Task: estimate the r2SCAN+U result for FeAgF5 (C2/c, No. 15).
Answer: formation energy -2.06 eV per atom

Task: estimate the r2SCAN result for Mo9Ge (P2/m).
Answer: volume 15.5 Å³ per atom

Q: What does r2SCAN+DMFT at 600 K with U = 6.1 eV and a fixed double counting, paramagnetic give for BaSr2Fe4Ru2Ge6 (I4/mmm) (u: 6.1, double counting: fixed, bands: r2scan, kelvin: 600)?
A: The paramagnet's gap by DMFT is 0.0 eV, the paramagnet's largest lasting local moment along one axis by DMFT is 1.19 μB and the largest instantaneous local moment along one axis by DMFT is 2.09 μB.

Task: estimate the r2SCAN result for MnCr3KH12 (P1, No. 1).
Answer: volume 10.6 Å³ per atom

Task: estimate the r2SCAN+U result for NiLi5O4 (Pmmn, No. 59).
Answer: volume 9.4 Å³ per atom

Q: What does PBEsol+DMFT at 600 K with U = 5.8 eV, J = 0.29 eV and a fixed double counting give for Sr3Ti2VN6 (P4/nmm) (u: 5.8, j: 0.29, double counting: fixed, bands: pbesol, kelvin: 600)?
A: The magnetic ions' share of the states at the poorer edge of the gap by DMFT, taken as 0 if there is no gap or a wide band sets it is 0.00 %.

Q: What does r2SCAN give for PdMnSi (Pnma, No. 62)?
A: The density is 7.42 g/cm³, the energy above competing phases is 10 meV/atom, the cohesive energy is 4.52 eV/atom and the states at Fermi level is 0.32 per eV per atom.

Task: estimate the r2SCAN result for InMn6Mo3Ti2 (Immm, No. 71).
Answer: volume 15.1 Å³ per atom

Task: estimate the r2SCAN result for Gd2Sr2O5 (Cmcm, No. 63).
Answer: density 6.59 g/cm³, energy above competing phases 33 meV/atom and cohesive energy 6.23 eV/atom

Task: estimate the r2SCAN result for MoWTa3 (C2/m, No. 12).
Answer: calculated band gap 0.00 eV

Task: estimate the r2SCAN result for ordered Rb0.5K1.5NaAlH6 (P-4m2, No. 115).
Answer: formation energy -0.34 eV per atom

Task: estimate the r2SCAN result for Cu3Pt2Ni3 (R-3m, No. 166).
Answer: bulk modulus 205 GPa

Q: What does r2SCAN give for Fe2GeO5(112) (P4_2/mbc, No. 135)?
A: The ionization energy is 6.51 eV.

Task: estimate the r2SCAN result for the (110) surface of Mn2TiAl (Fm-3m).
Answer: surface energy 1.75 J/m²

Task: estimate the r2SCAN+rVV10 result for LaMg2MnGaP4 (P21/m).
Answer: largest atomic moment 2.96 μB, magnetisation 0.00 T and size of the spin polarisation at Fermi level 0.00 %

Q: What does r2SCAN+rVV10 give for ZrSbAs (Pnma, No. 62)?
A: The magnetic moment is 0.00 μB per atom.

Q: What does HSE06 give for VFe3S4 (Cc, No. 9)?
A: The calculated least direct gap is 1.81 eV.

Task: estimate the HSE06 result for rhenium dinitride (Fd-3m, No. 227).
Answer: calculated band gap 0.00 eV

Task: estimate the r2SCAN result for Fe6Zn2S11 (C2, No. 5).
Answer: shear modulus 21 GPa and Young's modulus 53 GPa

Task: estimate the r2SCAN+rVV10 result for AgGeIO6 (P312, No. 149).
Answer: shear modulus 34 GPa and Young's modulus 92 GPa

Task: estimate the r2SCAN result for ordered Hf0.5Ti0.5Pd3 (Fm-3m, No. 225).
Answer: calculated band gap 0.00 eV

Task: estimate the r2SCAN+rVV10 result for NbBi2Sb (P-1).
Answer: magnetic moment 0.00 μB per atom

Task: estimate the r2SCAN result for Ni3BaSe4 (Pc, No. 7).
Answer: formation energy -0.81 eV per atom

Task: estimate the r2SCAN result for WAlAuO6 (C2/m, No. 12).
Answer: volume 12.4 Å³ per atom